Simulation summary

We ran PBEsol on a tetragonal Si4C(100) slab (I-4m2) (7.0 Å slab) (remark: doubtful: the cells may differ in a second way, such as a distortion that only some of them made, so their differences needn't come from the stated change) and found that its surface energy is 1.27 J/m².